{"compound": "CH₂_ads → CH_ads + H_ads on aluminum-terminated theta-phase CuAl₂(001)", "method": "harmonic transition-state theory on r2SCAN+rVV10//rev-vdW-DF2", "remark": "the same calculation in rev-vdW-DF2 missed its lab check on barriers; the surface itself rearranges", "log10 kf(200 °C) in s⁻¹": -2.0, "log10 kf(300 °C) in s⁻¹": 0.7, "log10 kf(400 °C) in s⁻¹": 2.6, "base-10 logarithm of the per-site reverse rate constant in s⁻¹ at 300 °C and unit coverages": 4.6}
{"compound": "gaseous BH(SiMe3)", "system": "name: hydrido(trimethylsilyl)boron", "method": "ωB97M-V//ωB97X-D3(BJ)", "remark": "not checked against measurements", "IP_ad [eV]": 6.79}
{"compound": "loss of one H atom from adsorbed CH₃CHO to the Ir(211) surface, leaving CH₃CO* and H*", "method": "r2SCAN+rVV10//rev-vdW-DF2", "remark": "not checked against measurements", "surface reaction energy ΔE, each adsorbate in its own cell [eV]": -0.93}
{"compound": "(111) face of bare gold", "system": "ordered monolayer of the phosphonic acid C4H11O3P (R-PO(OH)2 → RPO3H* + ½ H2, R = butyl), 3.92 molecules/nm², 2 per cell", "method": "rev-vdW-DF2", "remark": "this kind of calculation missed its lab check; without the herringbone reconstruction", "adlayer thickness from the outermost atom of the uncoated surface to that of the adsorbates, disregarding hydrogen [Å]": 6.6}